Simulation summary

compound	case	method	remark	IR intensity per cell with the field normal to the surface [km/mol]
amorphous SiO2 with 4.1 OH per nm²	band of the skeletal bend at N bonded to two C and Si (mixed with the skeletal bend at Si bonded to two C, N and O; one mode per cell) at the reacting site after the step O-H* + SiMe3(NEt2) → O-SiMe2(NEt2)* + CH4, 1.5 nm² cell	rev-vdW-DF2	not checked against measurements; one small patch, and a learned potential made the glass; the product may have lower forms	9.1